First-principles data

r2SCAN meta-GGA run on AlB2-type yttrium diboride, substitutional selenium impurity at the boron site (Se_B), substitution level 1/36 finished: substitution energy = -0.02 eV
HSE06 hybrid DFT run on TaRhCu4 (F-43m), substitutional platinum impurity at the rhodium site (Pt_Rh), substitution level 1/4 (remark: doubtful: it includes the strain energy of another functional's geometry) finished: substitution energy = -0.38 eV
r2SCAN meta-GGA run on Nb3MnS6 (P6322), substitutional cadmium impurity at the manganese site (Cd_Mn), substitution level 1/4 finished: substitution energy = 1.12 eV
r2SCAN meta-GGA run on GaAl3Sb4 (Amm2), As substituting for Sb (next to 4 Al), 1 in 16 finished: substitution energy = -0.57 eV
PET-OMat-S (machine-learned potential) run on Hg3Zn4Te7 (Cm), Cd substituting for Zn (site 4 of 4), 1 in 12 finished: substitution energy = -0.03 eV
rev-vdW-DF2 run on Hf2ZrS2Se4 (P3m1), Mo substituting for Zr, 1 in 4 (remark: doubtful) finished: substitution energy = 3.59 eV
optB86b-vdW run on 1T-zirconium(IV) telluride (P-3m1), substitutional platinum impurity at the zirconium site (Pt_Zr), substitution level 1/9 (remark: doubtful: it includes the strain energy of another functional's geometry) finished: substitution energy = 2.65 eV
r²SCAN+D3(BJ) run on Cs3TeO3F3 (R3), substitutional chlorine impurity at the fluorine site (Cl_F), substitution level 1/9 finished: substitution energy = 2.02 eV